{"compound": "stannite Cu2CdGeSe4", "space_group": "I-42m", "method": "HSE06 hybrid DFT", "calculated gap between filled and empty levels [eV]": 0.925}
{"compound": "wurtz-stannite Ag2CdGeS4", "system": "bismuth dopant on a cadmium site (Bi(Cd)), substituted fraction x = 1/4", "method": "DD-RSH-CAM", "calculated gap between filled and empty levels [eV]": 1.196, "net spin moment of the cell [μB]": 1, "largest spin moment on one atom [μB]": 0.304}
{"compound": "Ag3AsS4", "space_group": "#31", "system": "rhenium dopant on an arsenic site (Re(As)), substituted fraction x = 1/4", "method": "DFT (PBEsol)", "calculated gap between filled and empty levels [eV]": 0.000}
{"compound": "Ge7Si", "space_group": "Pm", "system": "P substituting for Ge (site 7 of 7), 1 in 28", "method": "r2SCAN meta-GGA", "calculated gap between filled and empty levels [eV]": 0.000}
{"compound": "Al2As6In5P", "space_group": "#44", "system": "hafnium dopant on an indium site (Hf(In)) (site 2 of 5), substituted fraction x = 1/10", "method": "HSE06 hybrid DFT", "calculated gap between filled and empty levels [eV]": 0.000}
{"compound": "ZrSnS3Se", "space_group": "P3m1", "system": "La substituting for Zr (site 2 of 2), 1 in 6", "method": "r2SCAN+D3(BJ)", "calculated gap between filled and empty levels [eV]": 0.000}
{"compound": "ordered K1.5Na0.5AuBi", "space_group": "#6", "system": "zinc dopant on a gold site (Zn(Au)), substituted fraction x = 1/8", "method": "HSE06 hybrid DFT", "calculated gap between filled and empty levels [eV]": 0.000}
{"compound": "O3VZn", "space_group": "#63", "method": "r2SCAN meta-GGA", "calculated gap between filled and empty levels [eV]": 1.723}
{"compound": "Cd4HgZn2S7", "space_group": "Cm", "system": "Sb substituting for S (site 3 of 7), 1 in 21", "method": "HISS", "calculated gap between filled and empty levels [eV]": 1.158, "net spin moment of the cell [μB]": 1, "largest spin moment on one atom [μB]": 0.291}
{"compound": "Cu2ZnGeS3Te", "space_group": "Cm", "system": "Ag substituting for Cu, 1 in 8", "method": "vdW-DF-cx", "calculated gap between filled and empty levels [eV]": 0.141}
{"compound": "CaTiO3", "space_group": "Imma", "system": "As substituting for O (4-fold site), 1 in 24", "method": "WC", "calculated gap between filled and empty levels [eV]": 0.374}
{"compound": "As4BrKO6", "space_group": "#191", "system": "neutral interstitial bromine (Br(i)), 36-atom supercell", "method": "DD-RSH-CAM", "calculated gap between filled and empty levels [eV]": 3.225, "net spin moment of the cell [μB]": 1, "largest spin moment on one atom [μB]": 0.378}